Simulation summary

At the optB88-vdW on rev-vdW-DF2 geometries level, an ordered monolayer of the carboxylic acid C7H6O2 (R-COOH → RCOO* + ½ H2, R = phenyl) on clean iridium (111) surface (5.24 molecules per square nanometre, with 2 in the computational cell) (remark: not checked against measurements; noisy by about 0.05 eV) shows a work function of the uncoated surface of 5.78 eV.
According to r2SCAN+rVV10 on rev-vdW-DF2 geometries, an ordered monolayer of the carboxylic acid C13H26O2 (R-COOH → RCOO* + ½ H2, R = dodecyl) on bare Al(111) (3.63 molecules per nm², 1 per cell) (remark: not checked against measurements) has a work function of the uncoated surface of 4.17 eV.
At the optB88-vdW on rev-vdW-DF2 geometries level, an ordered monolayer of the phosphonic acid C12H24F3O3P (R-PO(OH)2 → RPO3H* + ½ H2, R = 12,12,12-trifluorododecyl) on clean gold (111) surface (3.43 molecules per square nanometre, with 1 in the computational cell) (remark: not checked against measurements; noisy by about 0.05 eV; without the herringbone reconstruction) shows a work function of the uncoated surface of 5.48 eV.